Computed values

Calculations on Te-site I (I<sub>Te</sub>) in Th3P4-type La<sub>3</sub>Te<sub>4</sub> (1 in every 16 substituted) with GGA-PBEsol yield a near-Fermi-level density of states (DOS, window half-width ≈ 0.4 eV) of 0.778 states/eV per atom.
Calculations on Se-site Sb (Sb<sub>Se</sub>) (site 3 of 7) in trigonal ordered ZrPtS<sub>0.5</sub>Se<sub>3.5</sub> (P3m1, No. 156) (1 in every 21 substituted) with mTASK yield a near-Fermi-level density of states (DOS, window half-width ≈ 0.4 eV) of 0.175 states/eV per atom.
Calculations on Zr3Te2Se (Cmcm) with r²SCAN yield a transverse elastic wave velocity in the polycrystal of 2.853 km s⁻¹ and a θ<sub>D</sub>^el of 332.3 K.
With r²SCAN, we obtain for a (001)-oriented orthorhombic Ti<sub>2</sub>VSi<sub>6</sub> surface (C222, No. 21) (6.5 Å thick film) a near-Fermi-level density of states (DOS, window half-width ≈ 0.2 eV) of 0.850 states/eV per atom.
Calculations on tetragonal ordered MgS<sub>0.2</sub>Te<sub>0.8</sub> (I-4m2, No. 119) with GGA-PBEsol yield an atomic volume of 30.8 Å³/atom.
Calculations on orthorhombic ZrSb (Cmcm, No. 63) with GGA-PBEsol yield a near-Fermi-level density of states (DOS, window half-width ≈ 0.4 eV) of 0.643 states/eV per atom.
Calculations on trigonal Zr<sub>2</sub>TiMo<sub>3</sub>N<sub>6</sub> (P312, No. 149) with mBEEF yield a near-Fermi-level density of states (DOS, window half-width ≈ 0.4 eV) of 0.334 states/eV per atom.
Calculations on neutral F at an interstitial site (F<sub>i</sub>) in monoclinic Na<sub>3</sub>BS<sub>3</sub> (C2/c, No. 15) (28-atom supercell) with vdW-DF-cx (remark: doubtful) yield a cell spin magnetic moment of 0.020 μ_B and a largest atomic spin magnetic moment of 0.004 μ_B.
With r2SCAN+SOC, we obtain for Se-site P (P<sub>Se</sub>) (site 1 of 5) in trigonal ordered PtS<sub>0.25</sub>Se<sub>1.25</sub>Te<sub>0.5</sub> (P3m1, No. 156) (1 in every 15 substituted) (remark: doubtful: it includes the strain energy of another functional's geometry) a ΔE<sub>sub</sub> of 0.28 eV.
With r2SCAN+SOC, we obtain for a (100)-oriented tetragonal Mg<sub>2</sub>LaPt<sub>2</sub> surface (I4/mmm, No. 139) (6.1 Å thick film) an E<sub>vac</sub> − E<sub>F</sub> of 3.53 eV.
Calculations on CoPtZn2 (Fm-3m) with HSE (remark: doubtful) yield a near-Fermi-level density of states (DOS, window half-width ≈ 0.4 eV) of 0.318 states/eV per atom.
With HSE, we obtain for a neutral Se monovacancy (V<sub>Se</sub>) (site 3 of 5) in monoclinic Mg<sub>2</sub>Cd<sub>4</sub>SSe<sub>5</sub> (Pm, No. 6) (48-atom host supercell, chemical potentials taken from the elemental phases) a formation enthalpy of 3.20 eV.